DFT results

Crystal & Space group & System & Method & Remark & Spin population summed over all Ga atoms [electrons] & Spin population summed over all Li atoms [electrons] & Spin population summed over all O atoms [electrons] & Spin population summed over all Ti atoms [electrons] \\
\hline
β-Ga$_{2}$O$_{3}$ & No. 12 & defect pair of a Li atom occupying a Ga lattice site and a Ti atom occupying a Ga lattice site, net charge +2, spin state S = 3/2, lattice sites: Ga (4 × O, d$_{avg}$ = 1.84 Å) and Ga (6 × O, d$_{avg}$ = 2.00 Å), symmetry ~Cs & HSE06 hybrid DFT & the ground state is unsure & -0.06 & -0.01 & 3.06 & 0.00 \\